r2SCAN run on orthorhombic SnCuBiS4 (space group Imma), temp. 300 K finished: phonon frequency at 50% of cumulative κ_lat (grain size 100 nm) = 35 1/cm, phonon frequency at 90% of cumulative κ_lat (grain size 100 nm) = 171 1/cm
r2SCAN run on Zn2PtO4 (space group P4322), at 600 K finished: phonon frequency at 50% of cumulative κ_lat (grain size 100 nm) = 62 1/cm, phonon frequency at 90% of cumulative κ_lat (grain size 100 nm) = 106 1/cm
r2SCAN run on monoclinic Cr2Ag2SbS6 (space group C2/m), temp. 600 K finished: phonon frequency at 50% of cumulative κ_lat (grain size 100 nm) = 78 1/cm, phonon frequency at 90% of cumulative κ_lat (grain size 100 nm) = 173 1/cm
r²SCAN+rVV10 run on triclinic Be2(BO3)(OH)·H2O (space group P1), temp. 300 K finished: phonon frequency at 50% of cumulative κ_lat (grain size 100 nm) = 149 1/cm, phonon frequency at 90% of cumulative κ_lat (grain size 100 nm) = 540 1/cm
r2SCAN run on orthorhombic BaZnO2 (barium zinc oxide) (space group Cmcm), temp. 300 K finished: phonon frequency at 50% of cumulative κ_lat (grain size 100 nm) = 72 1/cm, phonon frequency at 90% of cumulative κ_lat (grain size 100 nm) = 240 1/cm
r2SCAN run on trigonal BiSrSbO6 (space group P-31c), temp. 600 K finished: phonon frequency at 50% of cumulative κ_lat (grain size 100 nm) = 66 1/cm, phonon frequency at 90% of cumulative κ_lat (grain size 100 nm) = 189 1/cm
r2SCAN run on tetragonal ordered ZnSn0.5Ge0.5N2 (space group I-4), temp. 600 K finished: phonon frequency at 50% of cumulative κ_lat (grain size 100 nm) = 92 1/cm, phonon frequency at 90% of cumulative κ_lat (grain size 100 nm) = 183 1/cm
r²SCAN+U run on monoclinic LaVP2O8 (space group C2), temp. 300 K finished: phonon frequency at 50% of cumulative κ_lat (grain size 100 nm) = 96 1/cm, phonon frequency at 90% of cumulative κ_lat (grain size 100 nm) = 398 1/cm
r²SCAN+rVV10 run on rhombohedral LuRbS2 (space group R-3m), temp. 600 K finished: phonon frequency at 50% of cumulative κ_lat (grain size 100 nm) = 63 1/cm, phonon frequency at 90% of cumulative κ_lat (grain size 100 nm) = 116 1/cm
r²SCAN+rVV10 run on orthorhombic ZrMgBa2S5 (space group Cmc2_1), temp. 300 K finished: phonon frequency at 50% of cumulative κ_lat (grain size 100 nm) = 50 1/cm, phonon frequency at 90% of cumulative κ_lat (grain size 100 nm) = 135 1/cm
r²SCAN+rVV10 run on rhombohedral InHgPSe (space group R3m), temp. 300 K finished: phonon frequency at 50% of cumulative κ_lat (grain size 100 nm) = 62 1/cm, phonon frequency at 90% of cumulative κ_lat (grain size 100 nm) = 103 1/cm
r²SCAN+rVV10 run on monoclinic Ba2SiTe2S2 (space group P2_1/m), temp. 600 K finished: phonon frequency at 50% of cumulative κ_lat (grain size 100 nm) = 35 1/cm, phonon frequency at 90% of cumulative κ_lat (grain size 100 nm) = 80 1/cm
r²SCAN+rVV10 run on Sb2S3 (space group P-1), at 300 K finished: phonon frequency at 50% of cumulative κ_lat (grain size 100 nm) = 26 1/cm, phonon frequency at 90% of cumulative κ_lat (grain size 100 nm) = 107 1/cm
r2SCAN run on cubic IrF3 (iridium(III) fluoride) (space group Fd-3m), temp. 300 K finished: phonon frequency at 50% of cumulative κ_lat (grain size 100 nm) = 64 1/cm, phonon frequency at 90% of cumulative κ_lat (grain size 100 nm) = 212 1/cm
r²SCAN+U run on triclinic RhCoCa3O6 (space group P-1), temp. 300 K finished: phonon frequency at 50% of cumulative κ_lat (grain size 100 nm) = 76 1/cm, phonon frequency at 90% of cumulative κ_lat (grain size 100 nm) = 281 1/cm
r2SCAN run on elpasolite AlLiK2F6, temp. 300 K finished: phonon frequency at 50% of cumulative κ_lat (grain size 100 nm) = 84 1/cm, phonon frequency at 90% of cumulative κ_lat (grain size 100 nm) = 320 1/cm
r²SCAN+U run on rhombohedral HfMnO3 (space group R-3), temp. 300 K finished: phonon frequency at 50% of cumulative κ_lat (grain size 100 nm) = 72 1/cm, phonon frequency at 90% of cumulative κ_lat (grain size 100 nm) = 210 1/cm
r2SCAN run on monoclinic BaGa2O4 (barium gallate) (space group Cc), temp. 300 K finished: phonon frequency at 50% of cumulative κ_lat (grain size 100 nm) = 49 1/cm, phonon frequency at 90% of cumulative κ_lat (grain size 100 nm) = 209 1/cm
r2SCAN run on orthorhombic Bi2Ir2NbSc (space group Pmn2_1), temp. 600 K finished: phonon frequency at 50% of cumulative κ_lat (grain size 100 nm) = 56 1/cm, phonon frequency at 90% of cumulative κ_lat (grain size 100 nm) = 98 1/cm
r2SCAN run on orthorhombic GdSr2O4 (space group Pbam), temp. 300 K finished: phonon frequency at 50% of cumulative κ_lat (grain size 100 nm) = 82 1/cm, phonon frequency at 90% of cumulative κ_lat (grain size 100 nm) = 177 1/cm
r2SCAN run on triclinic TiAgF6 (space group P-1), temp. 300 K finished: phonon frequency at 50% of cumulative κ_lat (grain size 100 nm) = 53 1/cm, phonon frequency at 90% of cumulative κ_lat (grain size 100 nm) = 436 1/cm
r2SCAN run on triclinic Ga2MnSe2S2 (space group P1), temp. 600 K finished: phonon frequency at 50% of cumulative κ_lat (grain size 100 nm) = 47 1/cm, phonon frequency at 90% of cumulative κ_lat (grain size 100 nm) = 82 1/cm
r2SCAN run on trigonal Ac2O2Se (space group P-3m1), temp. 600 K finished: phonon frequency at 50% of cumulative κ_lat (grain size 100 nm) = 65 1/cm, phonon frequency at 90% of cumulative κ_lat (grain size 100 nm) = 123 1/cm
r2SCAN run on tetragonal PtLa2BaO5 (space group P4/mbm), temp. 300 K finished: phonon frequency at 50% of cumulative κ_lat (grain size 100 nm) = 88 1/cm, phonon frequency at 90% of cumulative κ_lat (grain size 100 nm) = 333 1/cm